Simulation summary

Crystal; Symmetry; Theory; Result
Zn2GeTe4; I-42m; r2SCAN+rVV10; "mh (∥ ab) 0.58 m₀; hole mass parallel to the c-axis 0.57 m₀"
ordered LiGaSe1.5S0.5; C2; r2SCAN shifted to the HSE06 gap; "long-wavelength index of refraction 2.28; optical permittivity ε_opt 5.21; n(589 nm) 2.40; long-wavelength birefringence 0.027; birefringence at 589 nm 0.037; Abbe value 15"
AuGe2Te2; C2/c; r2SCAN+rVV10; "Au 5d projected DOS at the Fermi level (states/eV per Au atom) 0.12; Ge 4s projected DOS at the Fermi level (states/eV per Ge atom) 0.095; Ge 4p projected DOS at the Fermi level (states/eV per Ge atom) 0.17; Te 5s projected DOS at the Fermi level (states/eV per Te atom) 0.013; Te 5p projected DOS at the Fermi level (states/eV per Te atom) 0.38"
Sr5Sn2Te2; Cmce; r2SCAN+rVV10 shifted to the HSE06 gap; "a-axis refractive index at 589 nm 3.59; real part of the refractive index for E ∥ b at 589 nm 5.85; refractive index for 589 nm light polarised parallel to the c-axis 6.03"
Li2YPuTe4; P2/m; r2SCAN+rVV10 shifted to the HSE06 gap; "theoretical absorption threshold measured from the band-gap energy 0.13 eV; photon energy hν at the 10 per micron onset of direct absorption 2.38 eV; direct optical absorption coefficient α at λ = 589 nm 3.2 per μm; ideal solar conversion efficiency of a 0.5 micron thick PV cell without phonon-assisted absorption 26.5 %"
La8RhIrPt2; P2/m; r²SCAN; theoretical band gap 0.00 eV
Nb2Co2GaBi; I-42d; r²SCAN; "conduction-band density-of-states effective mass 2.2 m₀; effective conduction band density of states (300 K) 8.2e+19 cm⁻³; energy separation to the next conduction band 0.00 eV; mh 1.3 m₀; hole density-of-states effective mass 2.5 m₀; effective valence band density of states (300 K) 9.9e+19 cm⁻³"
Sc3NiIn5; P-62m; r²SCAN; "magnitude of CQ(Ni) 6.21 MHz; highest-frequency Ni NQR line 3.11 MHz"